When the reaction Si-O + H2O → Si-OH + H-O of one molecule with one Si-O bond in non-crystalline Si2N2O (attack at the Si of one SiO1N3 unit, 1.64 Å bond taken as typical, leaving O shared by 2 Si with a bridging angle of 114°) is calculated with r2SCAN on r2SCAN+rVV10 geometries (remark: not checked against measurements; a learned potential made the glass; other bonds change too), the reactant complex energy with respect to the isolated molecule and the empty glass is 0.14 eV. We ran PBE0-D3(BJ) on r2SCAN+rVV10 geometries on the reaction Si-N + H2 → Si-H + H-N of one molecule with one Si-N bond in amorphous silicon nitride with 20 at.% incorporated H (SiN:H, simulated as Si44N62H26) (attack on Si bonded to 4 N, cleaving one typical 1.71 Å bond to N that links 3 Si, at 117° and 126° to that bond) (remark: not checked against measurements; the glass is a bond-switching model) and found that its reactant complex energy with respect to the isolated molecule and the empty glass is 0.03 eV. We ran rev-vdW-DF2 on r2SCAN+rVV10 geometries on the reaction Si-CH3 + HF → Si-F + CH4 of one molecule with one Si-CH3 bond in amorphous porous organosilicate (SiCOH) with a 2:3 molar ratio of methyl groups to silicon (Si27C18O45H54 structural model) (one bond chosen for product stability, 1.84 Å long, coordination 3 O + 1 C at the attacked Si and 3 H + 1 Si at the leaving C, angles to the bond at that C 109°, 111°, 113°) (remark: not checked against measurements; the glass is a bond-switching model) and found that its reactant complex energy with respect to the isolated molecule and the empty glass is -0.13 eV. We ran r2SCAN on r2SCAN+rVV10 geometries on the reaction Si-CH3 + HF → Si-F + CH4 of one molecule with one Si-CH3 bond in amorphous SiCN:H dielectric whose H atomic fraction is 39% (represented by Si36N22C28H54) (one bond chosen for product stability, 1.85 Å long, coordination 2 N + 2 C at the attacked Si and 3 H + 1 Si at the leaving C, angles to the bond at that C 108°, 110°, 114°) (remark: not checked against measurements; the glass is a bond-switching model) and found that its reactant complex energy with respect to the isolated molecule and the empty glass is 0.02 eV.